First-principles data

When palladium(II) selenate (C2/c) is calculated with HSE06@PBE, the calculated band gap is 3.13 eV.

We ran r²SCAN+rVV10 on Ge2 Sc2 Te5 (P-3m1) (-3% biaxial strain parallel to (0001), zero out-of-plane strain) and found that its effective mass of electrons is 0.54 m₀.

We ran SevenNet-l3i5 (machine-learned potential) on C1 N1 Nb2 (R-3m) (-2.25% biaxial strain parallel to (0001), zero out-of-plane strain) and found that its strain energy Es is 23.77 meV atom⁻¹ and its average in-plane stress (σxx + σyy)/2 (tensile > 0) is -16.05 GPa.

We ran r2SCAN on In4Ga2As3Sb3 (C2) (+2.4% uniaxial strain along [001]) and found that its strain energy Es is 2.747 meV atom⁻¹ and its uniaxial stress σ (positive in tension) is 1.287 GPa.

When Ba2 Nb1 O6 Ti1 (P4/mmm) (uniaxial [100] strain of -1%) is calculated with PBE, the volume per atom is 13.6 A^3/atom.

We ran PBEsol on Au3 Cu1 Sn4 (P2/m) (uniaxial [001] strain of -1%) and found that its DOS within ~0.2 eV of EF is 0.328 states/eV per atom, its strain energy Es is 0.314 meV atom⁻¹ and its uniaxial stress σ (positive in tension) is -0.553 GPa.

We ran PBEsol on sodium bismuth disulfide (R-3m) ((0001) biaxial strain, ε = +1.6%) and found that its total (electronic + ionic) dielectric constant is 46.8.

We ran r2SCAN on zinc telluride (F-43m) (uniaxial [110] strain of +3%) and found that its calculated band gap is 1.70 eV. Measurements on unstrained ZnTe (F-43m) find a band gap of 2.2 eV (approximate).

When alpha-soda ash ((0001) biaxial strain, ε = +4.5%) is calculated with PET-OMAD-S (machine-learned potential), the strain energy Es is 17.27 meV atom⁻¹ and the average in-plane stress (σxx + σyy)/2 (tensile > 0) is 4.736 GPa.

When Al3 B3 N5 Sb1 (P3m1) is calculated with SCAN (remark: doubtful: it includes the strain energy of another functional's geometry), the heat of formation is -0.48 eV per atom.

We ran HSE06 on zinc tin trioxide (R3c) and found that its calculated band gap is 2.73 eV. In experiments on it, the band gap is 3.4 eV.

When In3PAs2 (P3m1) (+2% uniaxial strain along [0001]) is calculated with LDA, the strain energy Es is 3.291 meV atom⁻¹ and the uniaxial stress σ (positive in tension) is 1.985 GPa.

We ran vdW-DF2 on S1 Se1 Zn2 (P-4m2) and found that its volume per atom is 23.2 A^3/atom.

We ran AM05 on C1 N1 Ru1 W1 (P63mc) and found that its DOS within ~0.2 eV of EF is 0.643 states/eV per atom.

When Br1 Nb1 Sb1 (P3m1) ((0001) biaxial strain, ε = +1%) is calculated with vdW-DF-cx, the DOS within ~0.2 eV of EF is 0.809 states/eV per atom, the average vF is 3.172 10⁵ m/s, the strain energy Es is 2.454 meV atom⁻¹ and the average in-plane stress (σxx + σyy)/2 (tensile > 0) is 1.382 GPa.

We ran LDA on a sheet of PbCl2 and found that its ionization energy is 7.31 eV.